Relaxed structures from a DFT study of NH2 adsorbed on Mo(110) precovered with 2.3 (EtCp) per nm²

They can include metastable forms and reference structures, such as a clean host or a free molecule. Learned potentials proposed many of the starting structures, and made any amorphous part.

A slab (C28H38Mo100N), relaxed in rev-vdW-DF2 with the first 50 atoms held:
167
Lattice="13.6343 0 0 -4.5448 12.8545 0 0 0 25" pbc="T T F"
Mo 0 0 6
Mo 2.727 0 6
Mo 5.454 0 6
Mo 8.181 0 6
Mo 10.907 0 6
Mo -0.909 2.571 6
Mo 1.818 2.571 6
Mo 4.545 2.571 6
Mo 7.272 2.571 6
Mo 9.998 2.571 6
Mo -1.818 5.142 6
Mo 0.909 5.142 6
Mo 3.636 5.142 6
Mo 6.363 5.142 6
Mo 9.089 5.142 6
Mo -2.727 7.713 6
Mo 0 7.713 6
Mo 2.727 7.713 6
Mo 5.454 7.713 6
Mo 8.181 7.713 6
Mo -3.636 10.284 6
Mo -0.909 10.284 6
Mo 1.818 10.284 6
Mo 4.545 10.284 6
Mo 7.272 10.284 6
Mo 0.909 1.286 8.226
Mo 3.636 1.286 8.226
Mo 6.363 1.286 8.226
Mo 9.089 1.286 8.226
Mo 11.816 1.286 8.226
Mo 0 3.856 8.226
Mo 2.727 3.856 8.226
Mo 5.454 3.856 8.226
Mo 8.181 3.856 8.226
Mo 10.907 3.856 8.226
Mo -0.909 6.427 8.226
Mo 1.818 6.427 8.226
Mo 4.545 6.427 8.226
Mo 7.272 6.427 8.226
Mo 9.999 6.427 8.226
Mo -1.818 8.998 8.226
Mo 0.909 8.998 8.226
Mo 3.636 8.998 8.226
Mo 6.363 8.998 8.226
Mo 9.089 8.998 8.226
Mo -2.727 11.569 8.226
Mo 0 11.569 8.226
Mo 2.727 11.569 8.226
Mo 5.454 11.569 8.226
Mo 8.181 11.569 8.226
Mo 2.713 0.011 10.428
Mo 1.843 2.572 10.433
Mo 10.003 2.575 10.421
Mo 0.873 5.133 10.445
Mo 6.357 5.136 10.439
Mo 11.786 5.147 10.445
Mo -2.717 7.724 10.444
Mo 0.004 7.69 10.444
Mo 8.193 7.733 10.45
Mo -3.639 10.301 10.435
Mo 1.83 10.275 10.412
Mo -4.534 12.85 10.421
Mo 7.303 2.546 10.482
Mo -0.888 2.567 10.464
Mo 4.577 2.552 10.467
Mo 3.611 5.159 10.463
Mo 9.071 5.153 10.474
Mo 2.718 7.725 10.467
Mo 5.473 7.696 10.473
Mo -0.91 10.28 10.476
Mo 4.562 10.255 10.469
Mo 7.265 10.292 10.472
Mo 3.635 12.839 10.459
Mo 0.905 12.851 10.466
Mo 6.363 12.852 10.482
Mo 11.809 1.342 12.541
Mo 8.192 3.834 12.549
Mo 5.476 3.881 12.508
Mo 10.932 3.879 12.548
Mo -0.018 11.569 12.536
Mo 3.656 1.324 12.624
Mo 2.715 3.842 12.565
Mo 0.022 3.859 12.559
Mo 4.537 6.394 12.579
Mo 3.654 8.915 12.586
Mo 9.093 8.948 12.593
Mo -1.812 8.974 12.579
Mo 2.749 11.598 12.6
Mo 0.943 1.298 12.69
Mo 9.123 1.322 12.744
Mo 7.244 6.383 12.724
Mo 9.987 6.444 12.701
Mo -0.889 6.484 12.656
Mo 0.93 9.049 12.678
Mo 6.413 8.989 12.72
Mo 5.422 11.533 12.698
Mo -2.71 11.568 12.656
Mo 8.226 11.621 12.69
Mo 1.818 6.373 12.756
Mo 6.37 1.203 12.861
N 4.829 1.46 14.408
C 12.932 0.586 14.515
C -0.338 7.93 14.549
C 9.251 7.779 14.625
C 2.025 8.079 14.586
C 8.037 8.673 14.639
C 3.914 11.794 14.622
C 8.727 6.386 14.704
C 0.253 6.523 14.652
C 6.863 7.779 14.743
C 2.683 12.665 14.673
C 5.075 12.717 14.722
C 1.529 0.01 14.764
C 0.632 1.177 14.817
C 7.72 1.207 14.794
H 12.054 1.19 14.816
C 0.792 8.89 14.787
C -3.819 11.63 14.77
C 8.395 11.989 14.809
H 4.753 2.362 14.891
C 7.283 6.4 14.943
C 1.716 6.654 14.858
C 9.166 1.228 14.955
H 4.617 5.394 15.044
H 2.983 8.486 14.967
H -0.363 11.44 15.047
H 4.83 0.73 15.131
H 2.421 3.413 15.144
H 9.321 5.576 15.146
H -1.258 8.152 15.112
H 6.022 12.382 15.148
H 2.52 0.05 15.214
H -0.267 5.736 15.211
H 5.909 8.127 15.158
H -3.458 10.708 15.232
H 3.914 10.881 15.229
H 7.143 1.985 15.302
H 10.091 8.067 15.269
H 8.073 9.568 15.263
H 1.87 12.333 15.327
H 7.705 11.52 15.517
H 10.838 2.475 15.57
H -0.031 3.044 15.602
H 6.885 4.402 15.604
H 2.261 6.069 15.601
H 9.249 3.18 15.793
C 9.81 2.232 15.883
C 0.714 2.267 15.866
C 6.624 5.434 15.902
C 5.111 5.567 16.025
C 0.778 9.835 15.966
H -1.343 10.355 16.041
H 1.747 10.361 15.989
C -0.359 10.844 15.985
C 2.074 2.921 16.076
H 2.838 2.183 16.369
H 4.814 6.564 16.387
H 4.705 4.823 16.728
H 0.379 1.839 16.835
H -0.275 11.533 16.841
H 2.021 3.688 16.864
H 7.075 5.592 16.903
H 0.74 9.232 16.897
C 9.805 1.756 17.343
H 10.403 0.838 17.457
H 8.781 1.534 17.681
H 10.229 2.522 18.009

A slab (C28H38Mo100N), relaxed in rev-vdW-DF2 with the first 50 atoms held:
167
Lattice="13.6343 0 0 -4.5448 12.8545 0 0 0 25" pbc="T T F"
Mo 0 0 6
Mo 2.727 0 6
Mo 5.454 0 6
Mo 8.181 0 6
Mo 10.907 0 6
Mo -0.909 2.571 6
Mo 1.818 2.571 6
Mo 4.545 2.571 6
Mo 7.272 2.571 6
Mo 9.998 2.571 6
Mo -1.818 5.142 6
Mo 0.909 5.142 6
Mo 3.636 5.142 6
Mo 6.363 5.142 6
Mo 9.089 5.142 6
Mo -2.727 7.713 6
Mo 0 7.713 6
Mo 2.727 7.713 6
Mo 5.454 7.713 6
Mo 8.181 7.713 6
Mo -3.636 10.284 6
Mo -0.909 10.284 6
Mo 1.818 10.284 6
Mo 4.545 10.284 6
Mo 7.272 10.284 6
Mo 0.909 1.286 8.226
Mo 3.636 1.286 8.226
Mo 6.363 1.286 8.226
Mo 9.089 1.286 8.226
Mo 11.816 1.286 8.226
Mo 0 3.856 8.226
Mo 2.727 3.856 8.226
Mo 5.454 3.856 8.226
Mo 8.181 3.856 8.226
Mo 10.907 3.856 8.226
Mo -0.909 6.427 8.226
Mo 1.818 6.427 8.226
Mo 4.545 6.427 8.226
Mo 7.272 6.427 8.226
Mo 9.999 6.427 8.226
Mo -1.818 8.998 8.226
Mo 0.909 8.998 8.226
Mo 3.636 8.998 8.226
Mo 6.363 8.998 8.226
Mo 9.089 8.998 8.226
Mo -2.727 11.569 8.226
Mo 0 11.569 8.226
Mo 2.727 11.569 8.226
Mo 5.454 11.569 8.226
Mo 8.181 11.569 8.226
Mo 5.471 0.009 10.449
Mo 8.179 0.007 10.433
Mo -0.902 2.579 10.444
Mo 9.092 5.133 10.421
Mo -2.721 7.737 10.44
Mo 5.452 7.73 10.432
Mo -0.904 10.281 10.399
Mo 4.51 10.288 10.441
Mo 6.357 12.826 10.441
Mo 2.739 0.002 10.461
Mo 13.619 0.024 10.465
Mo 1.826 2.563 10.452
Mo 4.54 2.57 10.473
Mo 7.284 2.573 10.466
Mo 10.019 2.574 10.47
Mo 0.895 5.129 10.451
Mo 3.621 5.122 10.472
Mo 6.362 5.125 10.491
Mo 11.794 5.16 10.47
Mo 0.025 7.704 10.457
Mo 2.746 7.699 10.466
Mo 8.199 7.695 10.467
Mo 1.8 10.276 10.465
Mo 7.282 10.267 10.464
Mo 9.981 10.31 10.459
Mo -0.018 3.868 12.522
Mo 10.888 3.874 12.546
Mo 7.278 6.453 12.538
Mo 6.325 1.162 12.616
Mo 0.97 1.318 12.564
Mo 3.634 1.327 12.627
Mo 8.165 3.778 12.636
Mo -1.858 8.991 12.573
Mo 0.905 9.031 12.575
Mo 3.638 8.961 12.596
Mo 6.384 8.972 12.551
Mo -2.776 11.607 12.573
Mo 5.481 11.57 12.602
Mo 9.157 1.254 12.653
Mo 11.859 1.328 12.729
Mo 2.802 3.91 12.69
Mo 5.465 3.852 12.705
Mo 9.974 6.38 12.72
Mo -0.926 6.496 12.695
Mo 4.615 6.454 12.702
Mo 9.142 8.997 12.729
Mo -0.1 11.539 12.651
Mo 2.742 11.525 12.712
Mo 8.15 11.581 12.727
Mo 1.739 6.407 12.751
N 6.881 3.688 14.373
C 5.061 0.182 14.507
C 1.095 10.747 14.547
C 6.578 0.064 14.636
C 3.945 5.02 14.634
C 3.353 7.297 14.551
C -1.662 7.902 14.613
C -2.923 8.736 14.622
C 6.608 11.861 14.639
C 5.365 12.707 14.626
C 10.361 1.262 14.687
C 2.433 5.124 14.666
C -2.101 6.49 14.72
C 9.583 7.774 14.734
C 7.748 12.818 14.739
C 4.502 6.392 14.829
C 2.079 6.563 14.829
C 2.352 11.477 14.811
C -0.055 11.67 14.763
C 11.798 1.325 14.936
H 6.943 2.834 14.935
C 10.093 6.421 14.938
H 3.424 8.352 14.892
H 1.006 9.712 14.934
H 4.55 1.011 15.032
H 6.823 4.477 15.023
H 9.729 2.053 15.112
H 6.43 8.442 15.119
H -2.864 11.954 15.129
H 0.804 2.269 15.215
H 4.425 4.216 15.206
H 1.843 4.395 15.231
H -1.459 5.718 15.165
H 8.636 8.057 15.207
H -0.813 8.239 15.219
H -2.94 9.635 15.242
H 8.703 12.523 15.182
H 7.143 0.767 15.261
H 6.606 10.965 15.268
H 4.537 12.398 15.263
H 12.125 3.364 15.499
H 1.383 6.9 15.603
H 3.071 11.12 15.554
H 9.77 4.421 15.657
H 8.381 5.491 15.804
C 12.364 2.357 15.888
C 9.476 5.454 15.913
H 6.325 6.034 15.92
H 2.494 0.421 15.982
C 5.444 6.698 15.973
H -1.14 10.325 16.009
C -0.93 11.406 15.964
C -2.229 12.191 16.009
C 5.926 8.143 16.062
C 0.222 2.244 16.159
H 5.096 8.846 16.23
H 0.462 1.307 16.679
H 0.571 3.075 16.792
H 11.822 2.263 16.852
H 4.933 6.438 16.924
H 6.644 8.268 16.886
H -0.339 11.635 16.876
H -2.809 11.958 16.917
C 9.859 5.771 17.366
H 10.948 5.705 17.509
H 9.546 6.79 17.64
H 9.381 5.066 18.063

A slab (C28H38Mo100N), relaxed in rev-vdW-DF2 with the first 50 atoms held:
167
Lattice="13.6343 0 0 -4.5448 12.8545 0 0 0 25" pbc="T T F"
Mo 0 0 6
Mo 2.727 0 6
Mo 5.454 0 6
Mo 8.181 0 6
Mo 10.907 0 6
Mo -0.909 2.571 6
Mo 1.818 2.571 6
Mo 4.545 2.571 6
Mo 7.272 2.571 6
Mo 9.998 2.571 6
Mo -1.818 5.142 6
Mo 0.909 5.142 6
Mo 3.636 5.142 6
Mo 6.363 5.142 6
Mo 9.089 5.142 6
Mo -2.727 7.713 6
Mo 0 7.713 6
Mo 2.727 7.713 6
Mo 5.454 7.713 6
Mo 8.181 7.713 6
Mo -3.636 10.284 6
Mo -0.909 10.284 6
Mo 1.818 10.284 6
Mo 4.545 10.284 6
Mo 7.272 10.284 6
Mo 0.909 1.286 8.226
Mo 3.636 1.286 8.226
Mo 6.363 1.286 8.226
Mo 9.089 1.286 8.226
Mo 11.816 1.286 8.226
Mo 0 3.856 8.226
Mo 2.727 3.856 8.226
Mo 5.454 3.856 8.226
Mo 8.181 3.856 8.226
Mo 10.907 3.856 8.226
Mo -0.909 6.427 8.226
Mo 1.818 6.427 8.226
Mo 4.545 6.427 8.226
Mo 7.272 6.427 8.226
Mo 9.999 6.427 8.226
Mo -1.818 8.998 8.226
Mo 0.909 8.998 8.226
Mo 3.636 8.998 8.226
Mo 6.363 8.998 8.226
Mo 9.089 8.998 8.226
Mo -2.727 11.569 8.226
Mo 0 11.569 8.226
Mo 2.727 11.569 8.226
Mo 5.454 11.569 8.226
Mo 8.181 11.569 8.226
Mo 0.026 0.009 10.446
Mo 2.736 0.015 10.428
Mo 8.198 0 10.447
Mo 10.927 0.006 10.445
Mo 4.546 2.564 10.438
Mo 12.709 2.575 10.441
Mo -1.795 5.13 10.433
Mo 0.905 5.159 10.424
Mo 8.166 7.717 10.407
Mo -3.643 10.302 10.44
Mo -0.919 10.29 10.442
Mo 1.812 10.256 10.44
Mo 1.793 2.582 10.478
Mo 7.249 2.587 10.481
Mo 9.967 2.595 10.469
Mo 3.637 5.139 10.492
Mo 6.371 5.144 10.457
Mo 9.101 5.139 10.46
Mo -2.727 7.717 10.47
Mo 0.02 7.716 10.453
Mo 2.756 7.699 10.473
Mo 5.455 7.726 10.456
Mo 4.528 10.286 10.47
Mo 7.263 10.285 10.491
Mo 0.92 12.849 10.464
Mo 11.83 1.284 12.54
Mo 10.024 6.43 12.531
Mo 0.865 9.034 12.547
Mo 3.614 1.244 12.554
Mo 9.03 1.186 12.595
Mo 0.88 1.287 12.586
Mo 6.353 1.259 12.595
Mo 2.724 3.809 12.56
Mo 10.894 3.794 12.62
Mo 7.262 6.382 12.596
Mo -1.817 9.019 12.598
Mo 3.679 9.001 12.626
Mo 6.377 9.018 12.592
Mo -2.754 11.523 12.641
Mo -0.062 11.578 12.582
Mo -0.023 3.876 12.721
Mo -0.918 6.44 12.651
Mo 1.808 6.437 12.709
Mo 4.604 6.439 12.704
Mo 9.079 8.93 12.682
Mo 2.636 11.523 12.664
Mo 5.435 3.799 12.754
Mo 8.191 3.92 12.846
Mo 5.477 11.609 12.751
Mo 8.181 11.596 12.773
N 9.747 3.705 14.416
C 7.708 0.154 14.526
C -3.258 9.974 14.509
C 9.232 0.065 14.625
C 1.598 4.605 14.574
C 6.102 6.197 14.625
C 8.015 9.901 14.61
C 3.764 10.742 14.635
C -0.612 5.297 14.718
C 4.944 5.272 14.728
C 7.334 5.327 14.665
C -3.793 11.393 14.661
C 6.848 3.927 14.792
C 0.227 4.088 14.843
C 1.644 6.067 14.832
C 0.249 6.494 14.758
C 9.223 9.049 14.784
C 5.031 11.489 14.834
C 2.616 11.648 14.8
H 0.238 1.24 14.922
H 9.809 2.827 14.938
H 2.452 3.976 14.887
C 8.38 11.309 14.882
H 7.185 0.977 15.041
C 5.401 3.906 14.961
H 7.055 9.513 14.993
H -2.316 9.716 15.026
H 0.561 9.663 15.037
H 3.7 9.694 14.99
H 9.745 4.464 15.107
H 10.346 6.516 15.058
H 9.8 0.784 15.232
H -1.597 5.292 15.182
H 3.999 5.601 15.162
H 6.104 7.108 15.235
H -0.079 7.427 15.216
H -3.226 12.134 15.231
H 7.432 3.166 15.317
H 8.149 5.661 15.313
H 2.347 6.548 15.518
H 3.704 2.741 15.631
H 5.757 11.182 15.593
H 7.858 11.923 15.619
H 0.671 12.111 15.565
C 0.614 1.761 15.834
H 1.708 1.853 15.757
H 5.251 1.946 15.792
C 1.521 11.449 15.824
C 4.754 2.925 15.909
H 12.461 2.955 15.976
C -0.079 3.108 15.953
C 10.356 7.107 15.998
H -2.288 7.584 16.046
H 8.255 7.612 16.019
C 9.231 8.126 15.978
C 1.023 10.017 15.983
H 1.833 9.32 16.25
H 0.385 1.105 16.689
H 0.249 9.955 16.765
H 1.901 11.8 16.807
H 0.194 3.576 16.923
H 10.27 6.417 16.853
H 9.284 8.745 16.898
C 4.835 3.388 17.37
H 4.298 4.338 17.511
H 5.881 3.546 17.674
H 4.391 2.642 18.046

A slab (C28H38Mo100N), relaxed in rev-vdW-DF2 with the first 50 atoms held:
167
Lattice="13.6343 0 0 -4.5448 12.8545 0 0 0 25" pbc="T T F"
Mo 0 0 6
Mo 2.727 0 6
Mo 5.454 0 6
Mo 8.181 0 6
Mo 10.907 0 6
Mo -0.909 2.571 6
Mo 1.818 2.571 6
Mo 4.545 2.571 6
Mo 7.272 2.571 6
Mo 9.998 2.571 6
Mo -1.818 5.142 6
Mo 0.909 5.142 6
Mo 3.636 5.142 6
Mo 6.363 5.142 6
Mo 9.089 5.142 6
Mo -2.727 7.713 6
Mo 0 7.713 6
Mo 2.727 7.713 6
Mo 5.454 7.713 6
Mo 8.181 7.713 6
Mo -3.636 10.284 6
Mo -0.909 10.284 6
Mo 1.818 10.284 6
Mo 4.545 10.284 6
Mo 7.272 10.284 6
Mo 0.909 1.286 8.226
Mo 3.636 1.286 8.226
Mo 6.363 1.286 8.226
Mo 9.089 1.286 8.226
Mo 11.816 1.286 8.226
Mo 0 3.856 8.226
Mo 2.727 3.856 8.226
Mo 5.454 3.856 8.226
Mo 8.181 3.856 8.226
Mo 10.907 3.856 8.226
Mo -0.909 6.427 8.226
Mo 1.818 6.427 8.226
Mo 4.545 6.427 8.226
Mo 7.272 6.427 8.226
Mo 9.999 6.427 8.226
Mo -1.818 8.998 8.226
Mo 0.909 8.998 8.226
Mo 3.636 8.998 8.226
Mo 6.363 8.998 8.226
Mo 9.089 8.998 8.226
Mo -2.727 11.569 8.226
Mo 0 11.569 8.226
Mo 2.727 11.569 8.226
Mo 5.454 11.569 8.226
Mo 8.181 11.569 8.226
Mo 0.003 0.007 10.422
Mo 5.47 0.013 10.447
Mo 4.518 2.575 10.438
Mo 9.992 2.561 10.443
Mo 3.638 5.118 10.441
Mo -1.804 5.162 10.441
Mo 0.023 7.723 10.42
Mo 5.466 7.713 10.41
Mo -0.91 10.272 10.44
Mo 7.263 10.266 10.448
Mo 1.803 2.566 10.457
Mo 7.246 2.6 10.456
Mo 12.708 2.581 10.475
Mo 0.922 5.147 10.454
Mo 9.113 5.123 10.474
Mo 6.358 5.16 10.465
Mo -2.726 7.726 10.457
Mo 2.743 7.703 10.46
Mo 8.199 7.681 10.458
Mo 1.798 10.3 10.457
Mo 4.522 10.301 10.496
Mo 9.981 10.292 10.464
Mo -1.811 12.834 10.457
Mo 3.652 12.842 10.492
Mo 6.39 12.83 10.478
Mo 0.912 1.312 12.548
Mo 9.121 1.31 12.51
Mo 11.825 1.268 12.545
Mo -1.817 8.994 12.536
Mo 0.929 8.962 12.539
Mo 3.597 9.003 12.545
Mo -2.741 11.567 12.52
Mo 3.645 1.249 12.642
Mo 6.314 1.248 12.639
Mo 8.165 3.825 12.569
Mo -0.893 6.399 12.602
Mo 1.825 6.407 12.588
Mo 7.286 6.362 12.589
Mo 4.563 6.512 12.643
Mo 6.396 9.032 12.606
Mo 5.458 3.847 12.725
Mo 10.886 3.824 12.736
Mo -0.022 3.878 12.708
Mo 2.754 3.9 12.657
Mo 10.051 6.417 12.72
Mo 9.07 8.941 12.682
Mo -0.026 11.506 12.702
Mo 8.236 11.597 12.719
Mo 5.526 11.47 12.872
Mo 2.689 11.673 12.865
C 3.287 5.448 14.515
N 4.127 11.692 14.455
C 4.988 0.983 14.623
C 3.896 4.06 14.644
C -0.752 5.264 14.642
C 5.644 5.646 14.573
C -1.961 6.164 14.639
C 7.619 9.176 14.621
C 3.867 0.02 14.681
C 6.247 0.169 14.688
C -1.276 3.873 14.721
C 10.491 5.268 14.736
C 6.424 10.09 14.678
C 8.808 10.054 14.71
C 5.359 4.217 14.829
C 4.395 6.434 14.759
C 6.962 11.478 14.786
C 1.266 11.598 14.777
C 10.912 3.885 14.946
C 8.413 11.44 14.924
C -0.184 11.525 14.904
H 8.274 2.802 15.018
H 6.595 6.065 14.959
H 3.177 8.99 15.008
H 4.131 12.568 14.989
H 2.882 0.31 15.06
H 2.356 5.659 15.067
H 9.759 9.694 15.12
H 4.129 10.934 15.147
H -0.685 3.066 15.172
H 3.381 3.288 15.227
H 9.542 5.615 15.163
H -1.925 7.074 15.249
H 7.59 8.259 15.22
H 4.946 1.872 15.253
H 0.092 5.553 15.277
H 1.856 10.835 15.29
H 6.423 12.267 15.318
H 7.011 0.539 15.383
H 5.622 9.783 15.357
H -1.925 10.402 15.466
H 13.395 0.563 15.623
H 5.926 3.644 15.567
H -0.409 9.511 15.582
H -3.399 12.328 15.616
H 10.557 1.903 15.668
C -0.868 10.499 15.771
C 9.157 12.378 15.84
C 10.257 2.936 15.924
C 4.325 7.381 15.934
H 2.186 7.86 15.932
C 3.165 8.366 15.93
C 8.738 3.031 16.003
H 5.281 7.928 15.99
H 8.407 4.036 16.307
H 8.333 2.315 16.735
H 3.203 9.037 16.804
H 10.676 3.142 16.93
H 4.274 6.775 16.863
C -0.787 10.846 17.265
C 8.927 12.053 17.323
H -1.274 11.812 17.471
H 0.262 10.922 17.593
H 9.259 11.03 17.557
H 7.86 12.127 17.581
H -1.282 10.078 17.878
H -4.151 12.748 17.971

A slab (C28H36Mo100), relaxed in rev-vdW-DF2 with the first 50 atoms held:
164
Lattice="13.6343 0 0 -4.5448 12.8545 0 0 0 25" pbc="T T F"
Mo 0 0 6
Mo 2.727 0 6
Mo 5.454 0 6
Mo 8.181 0 6
Mo 10.907 0 6
Mo -0.909 2.571 6
Mo 1.818 2.571 6
Mo 4.545 2.571 6
Mo 7.272 2.571 6
Mo 9.998 2.571 6
Mo -1.818 5.142 6
Mo 0.909 5.142 6
Mo 3.636 5.142 6
Mo 6.363 5.142 6
Mo 9.089 5.142 6
Mo -2.727 7.713 6
Mo 0 7.713 6
Mo 2.727 7.713 6
Mo 5.454 7.713 6
Mo 8.181 7.713 6
Mo -3.636 10.284 6
Mo -0.909 10.284 6
Mo 1.818 10.284 6
Mo 4.545 10.284 6
Mo 7.272 10.284 6
Mo 0.909 1.286 8.226
Mo 3.636 1.286 8.226
Mo 6.363 1.286 8.226
Mo 9.089 1.286 8.226
Mo 11.816 1.286 8.226
Mo 0 3.856 8.226
Mo 2.727 3.856 8.226
Mo 5.454 3.856 8.226
Mo 8.181 3.856 8.226
Mo 10.907 3.856 8.226
Mo -0.909 6.427 8.226
Mo 1.818 6.427 8.226
Mo 4.545 6.427 8.226
Mo 7.272 6.427 8.226
Mo 9.999 6.427 8.226
Mo -1.818 8.998 8.226
Mo 0.909 8.998 8.226
Mo 3.636 8.998 8.226
Mo 6.363 8.998 8.226
Mo 9.089 8.998 8.226
Mo -2.727 11.569 8.226
Mo 0 11.569 8.226
Mo 2.727 11.569 8.226
Mo 5.454 11.569 8.226
Mo 8.181 11.569 8.226
Mo 2.724 0.015 10.443
Mo 1.839 2.578 10.438
Mo 10.005 2.577 10.418
Mo 0.878 5.132 10.449
Mo 6.355 5.138 10.432
Mo 11.786 5.149 10.447
Mo -2.718 7.725 10.446
Mo 0.003 7.689 10.443
Mo -3.637 10.304 10.435
Mo 1.825 10.266 10.41
Mo -4.536 12.85 10.423
Mo 0.909 12.835 10.443
Mo 3.637 12.829 10.447
Mo -0.888 2.568 10.466
Mo 4.571 2.556 10.462
Mo 7.294 2.554 10.475
Mo 3.615 5.152 10.477
Mo 9.071 5.156 10.471
Mo 2.72 7.722 10.469
Mo 5.473 7.694 10.475
Mo 8.193 7.736 10.451
Mo -0.91 10.279 10.479
Mo 4.565 10.255 10.472
Mo 7.264 10.294 10.476
Mo 6.362 12.852 10.485
Mo 5.469 3.827 12.547
Mo 8.19 3.848 12.544
Mo 10.93 3.881 12.547
Mo 3.686 1.26 12.569
Mo 11.806 1.351 12.552
Mo 2.722 3.808 12.58
Mo 0.025 3.861 12.56
Mo 4.543 6.369 12.587
Mo 3.654 8.915 12.588
Mo -1.807 8.978 12.576
Mo 9.09 8.952 12.594
Mo -0.011 11.602 12.573
Mo 2.751 11.585 12.579
Mo 6.378 1.233 12.716
Mo 0.928 1.304 12.694
Mo 9.124 1.325 12.719
Mo 7.24 6.384 12.716
Mo -0.887 6.48 12.654
Mo 9.987 6.453 12.703
Mo 6.404 8.996 12.717
Mo 0.927 9.054 12.676
Mo 5.408 11.545 12.712
Mo -2.705 11.578 12.66
Mo 8.222 11.625 12.69
Mo 1.823 6.371 12.757
C 12.947 0.627 14.535
C -0.333 7.944 14.538
C 0.256 6.537 14.649
C 9.244 7.786 14.626
C 2.03 8.09 14.575
C 8.034 8.685 14.637
C 3.838 11.837 14.624
C 2.587 12.68 14.627
C 1.535 0.009 14.745
C 7.584 1.23 14.73
C 8.716 6.394 14.709
C 6.857 7.795 14.741
C 4.977 12.788 14.735
C 0.659 1.191 14.824
H 12.078 1.249 14.839
C 0.799 8.904 14.784
C -3.836 11.639 14.76
C 8.384 12.026 14.81
C 9.024 1.291 14.937
C 7.272 6.416 14.942
C 1.718 6.666 14.855
H 4.583 5.484 15.026
H 2.99 8.495 14.955
H 2.415 3.511 15.072
H -1.254 8.171 15.098
H -0.34 11.492 15.126
H 2.531 0.03 15.19
H 6.95 2.012 15.168
H 9.307 5.585 15.154
H -0.265 5.754 15.212
H 5.903 8.146 15.153
H -3.488 10.716 15.229
H 3.846 10.931 15.24
H 1.738 12.354 15.23
H 5.922 12.487 15.194
H 10.086 8.072 15.268
H 8.07 9.582 15.26
H 7.687 11.566 15.518
H 10.696 2.505 15.586
H 6.815 4.414 15.561
H 2.263 6.084 15.601
H 0.047 3.046 15.678
H 9.126 3.284 15.682
C 0.812 2.269 15.874
C 9.641 2.321 15.851
C 6.59 5.448 15.882
C 2.184 2.923 15.984
C 5.083 5.624 16.01
C 0.782 9.831 15.977
H -1.343 10.338 16.025
H 1.747 10.364 16.009
C -0.36 10.834 16.019
H 2.99 2.182 16.106
H 4.816 6.62 16.396
H 4.655 4.871 16.689
H 2.221 3.613 16.841
H 0.553 1.826 16.86
H 7.048 5.57 16.884
H 0.752 9.209 16.896
H -0.299 11.475 16.913
C 9.532 1.923 17.33
H 10.078 0.987 17.525
H 8.482 1.767 17.618
H 9.954 2.704 17.98
